First-principles data

At the HSE06 ΔSCF on r2SCAN+rVV10 geometries level, a surface Ge atom (bonded to 3 Ge, and to Cl of the adsorbate; 0.5 Å below the adsorbate-free surface's top heavy atom) beside reacted SiH2Cl2 (split into ClH2Si (on Ge) and Cl (on Ge)) on bare Ge(100) p(2×2) surface with tilted dimers (coverage 0.78 per nm²) (remark: its lab check passed, but had no case like this; a 3p hole stands in for the 3d one; other products may be lower) shows a Ge 3d5/2 core-electron binding energy (CEBE) from the adsorbate-free substrate's vacuum level on a scale anchored to one measured line of 34.35 eV and a Ge 3d5/2 CLS relative to the substrate component of 0.52 eV.